{"formula": "dysprosium oxysulfide", "sg": "P-3m1, trigonal", "xc": "r²SCAN", "volume [Å³ per atom]": 16.5}
{"formula": "ZnSiPAs", "sg": "I2_12_12_1, orthorhombic", "case": "Te_{P} center, 1 out of 8", "xc": "GGA-PBEsol", "calculated widest gap near the Fermi level [eV]": 0.962, "calculated gap between filled and empty levels [eV]": 0.000}
{"formula": "Ca2BiS", "sg": "R-3m", "xc": "GGA-PBEsol", "density of states within about 0.4 eV of the Fermi level [states/eV per atom]": 0.285}
{"formula": "Ba-Mg-Ga compound BaMgGa4", "sg": "P6/mmm, hexagonal", "xc": "HSE06", "calculated band gap [eV]": 0.00}
{"formula": "Pd-Ni-In compound PdNi4In", "sg": "F-43m, cubic", "case": "Pb_{In} center, 1 out of 4", "xc": "r²SCAN", "remark": "doubtful", "substitution energy [eV]": 1.19}
{"formula": "HfCrN (hafnium chromium nitride)", "sg": "P4/nmm, tetragonal", "case": "(100) surface plane, 9.3 Å thick layer", "xc": "GGA-PBEsol", "remark": "doubtful", "density of states within about 0.2 eV of the Fermi level [states/eV per atom]": 0.512, "spin polarisation near the Fermi level [%]": 9.52, "largest spin moment on one atom [μB]": 1.485}
{"formula": "Ag-Cu-Sn compound AgCu4Sn", "sg": "F-43m, cubic", "xc": "r²SCAN", "lattice constant a [Å]": 6.984}
{"formula": "LaBi2O4I", "sg": "P4/mmm, tetragonal", "case": "V_{I}× center, 32-atom cell, μi = μi(pure element)", "xc": "HSE06", "remark": "doubtful: it includes the strain energy of another functional's geometry", "formation energy [eV]": 2.30}
{"formula": "Sc2Zr6SO", "sg": "Fm-3m", "xc": "WC", "density of states within about 0.4 eV of the Fermi level [states/eV per atom]": 0.831}
{"formula": "zirconium dodecaboride", "sg": "Fm-3m, cubic", "case": "(001) surface plane, 7.4 Å thick layer", "xc": "optB88-vdW", "remark": "doubtful: it includes the strain energy of another functional's geometry", "surface energy [J/m²]": 4.06}
{"formula": "HfW2C2 (hafnium tungsten carbide)", "sg": "R-3m, rhombohedral", "case": "Si_{C} center, 1 out of 14", "xc": "r²SCAN", "lattice constant a [Å]": 3.159, "lattice constant c [Å]": 22.16, "mean distance from the doped site to its 6 nearest neighbours [Å]": 2.563, "change in volume per atom [%]": 3.487}
{"formula": "Co-Ni-Ag compound Co3Ni2Ag3", "sg": "Cmmm, orthorhombic", "xc": "AM05+SOC", "magnetic moment [μB per atom]": 0.77}